DFT results

With PBEsol+DMFT, we obtain for C15 ZrCr2 a calculated band-gap energy of 0.00 eV.
Calculations on hexagonal Mo5WH6 (space group P-62m, No. 189) with MACE-MPA-0 (machine-learned potential) yield a formation energy of -0.02 eV per atom.
With PET-OMat-S+D3(BJ) (machine-learned potential), we obtain for Cd3Ga3Te2SeI3 (space group P31m) a formation energy of -0.46 eV per atom.
With EAM (force field), we obtain for monoclinic Mo3Ag (space group P2/m, No. 10) a K_0 of 186 GPa.
With r2SCAN, we obtain for orthorhombic SnGeSiN4 (space group Imma, No. 74) a volume of 10.4 Å3/atom.
Calculations on Ca2PdZn2 (space group Immm) with HISS yield a lowest zone-centre optic mode frequency (negative when imaginary) of 76.24 cm^-1.
With PBEsol+DMFT, we obtain for orthorhombic RbKLiTiOF5 (space group Imm2, No. 44) a largest lasting magnetic moment of any d shell in the paramagnetic regime of 0.047 Bohr magnetons and a max. d-shell μ_inst of 1.113 Bohr magnetons.
With PBEsol, we obtain for cubic MgPtCuTl (space group F-43m, No. 216) (remark: without LO-TO splitting) a maximum zone-center phonon frequency (no LO-TO splitting) of 238 cm^-1.
With r2SCAN, we obtain for TaRh5 (space group P-62m) a phonon-induced electrical resistivity parallel to the basal plane at 300 K of 34.83 micro-ohm cm, a phonon-limited electrical resistivity ρ_c at 300 K of 27.31 micro-ohm cm, a λ_ep of 0.614 and an electron mean free path at 300 K of 3.243 nm.
With EAM (force field), we obtain for rhombohedral WAu5 (space group R32, No. 155) a K_0 of 165 GPa.
Calculations on rhombohedral ZrV2C2 (space group R-3m, No. 166) with OFR2 yield an average DOS within approximately ±0.2 eV of the Fermi level of 0.407 states/eV per atom.
Calculations on cubic ZrAg2In (space group F-43m, No. 216) with HSE06 (remark: doubtful: it includes the strain energy of another functional's geometry) yield a formation energy of -0.09 eV per atom.
With r2SCAN, we obtain for BaPtSb2 (space group P2/m) a density of 8.052 g/cm^3, an avg. NN distance r_NN of 2.817 Å, a unit cell dimension a of 5.218 Å, a b lattice parameter of 4.312 Å, a length of lattice vector c of 5.499 Å and a β (conventional cell) of 106.3 °.
With PBEsol, we obtain for tetragonal LaPt4Zn2 (space group I4/mmm, No. 139) an electrical resistivity at 300 K of 28.8 micro-ohm cm.
With LDA, we obtain for LaSeCl (space group Pmmn) (remark: without LO-TO splitting) a maximum zone-center phonon frequency (no LO-TO splitting) of 204 cm^-1.
With PBEsol, we obtain for hexagonal IrB (space group P-6m2, No. 187) a density of 15.85 g/cm^3, an avg. NN distance r_NN of 2.203 Å, a unit cell dimension a of 3.018 Å, a length of lattice vector c of 2.696 Å and a minimum pair distance r_min around Ir sites of 2.203 Å. In experiments on it, a = 2.815, c = 2.823 Å (WC type).
With HSE06, we obtain for orthorhombic InGa2N2As (space group Imm2, No. 44) a lowest zone-centre optic mode frequency (negative when imaginary) of 71.97 cm^-1.
Calculations on tetragonal Au2ZrAl (space group P4/mmm, No. 123) with optB88-vdW (remark: doubtful: it includes the strain energy of another functional's geometry) yield a formation energy of -0.51 eV per atom.
With LDA, we obtain for AsSBr (space group P-1) a volume of 23.0 Å3/atom.
Calculations on cubic PbWO3 (space group Pm-3m, No. 221) with PET-MAD-S 1.6 (machine-learned potential) (remark: without LO-TO splitting) yield a maximum zone-center phonon frequency (no LO-TO splitting) of 563 cm^-1.
With PBEsol, we obtain for hexagonal ScTiB4 (space group P6/mmm, No. 191) (2/2 superlattice) an electrical resistivity at 300 K of 10.5 micro-ohm cm.
With PET-MAD-S 1.6 (machine-learned potential), we obtain for orthorhombic Mg2CdHgS2Se2 (space group Pmm2, No. 25) (+3% (010) biaxial strain, out-of-plane dimension fixed) a ΔE vs. the undeformed cell of 16.45 meV per atom and a mean in-plane stress σ_∥ (positive = tensile) of 3.213 GPa.
With PBEsol, we obtain for CaMgPd2Al2 (space group P-3m1) an in-plane ρλ product of 9.251 10⁻¹⁶ Ω m², a ρλ along the c-axis of 14.03 10⁻¹⁶ Ω m², a VRH Poisson's ratio of 0.278, a longitudinal wave velocity of the polycrystalline aggregate of 4.756 km/s, a transverse sound velocity v_t of the polycrystalline aggregate of 2.636 km/s and a Debye temperature from elastic wave velocities of 328.6 K.
Calculations on RuAl2 (space group Fddd) with evGW0@r2SCAN yield a calculated minimum direct energy gap of 1.563 eV.
With CAM-B3LYP, we obtain for trigonal MgCd2S3 (space group P3m1, No. 156) a calculated minimum direct energy gap of 5.166 eV.
Calculations on trigonal TiSn3S6Te2 (space group P3m1, No. 156) (-4.5% strain applied along the [11-20] axis) with HSE06+D3(BJ) yield an average DOS within approximately ±0.4 eV of the Fermi level of 0.183 states/eV per atom, a ΔE vs. the undeformed cell of 16.78 meV per atom and a uniaxial normal stress (compression negative) of -5.434 GPa.
With rev-vdW-DF2, we obtain for tetragonal ordered Sc0.5In0.5N (space group I41/amd, No. 141) (biaxial ε_∥ = +1.5%, (001) plane) a volume of 12.3 Å3/atom.
Calculations on KInCl3 (space group R3) (+1% biaxial strain in the (0001) plane) with r2SCAN yield a volume of 31.8 Å3/atom.
Calculations on B2 IrAl (space group Pm-3m, No. 221) (-0.75% strain applied along the [001] axis) with PBEsol yield a volume of 13.3 Å3/atom.
With r2SCAN, we obtain for rhombohedral SrPt2Al (space group R-3m, No. 166) an average DOS within approximately ±0.2 eV of the Fermi level of 0.359 states/eV per atom, a mean magnitude of the group velocity on the Fermi surface of 6.468 10⁵ m/s, a ħω_p (directional average) of 5.068 eV, an intraband plasma frequency ω_p (E ∥ ab) of 5.855 eV, a c-axis Drude plasma frequency of 2.914 eV and a (ρλ)_avg over directions of 15.59 10⁻¹⁶ Ω m².
Calculations on tetragonal Pd2Cu (space group I4/mmm, No. 139) (lattice parameters set to Au2Cu values) with PBEsol yield an average DOS within approximately ±0.2 eV of the Fermi level of 1.499 states/eV per atom, a mean magnitude of the group velocity on the Fermi surface of 2.609 10⁵ m/s, a ħω_p (directional average) of 5.490 eV, an intraband plasma frequency ω_p (E ∥ ab) of 5.639 eV, a c-axis Drude plasma frequency of 5.179 eV and a (ρλ)_avg over directions of 7.615 10⁻¹⁶ Ω m².
With r2SCAN, we obtain for orthorhombic ordered Sn0.125Si0.875 (space group Pmm2, No. 25) (remark: without LO-TO splitting) a maximum zone-center phonon frequency (no LO-TO splitting) of 504 cm^-1.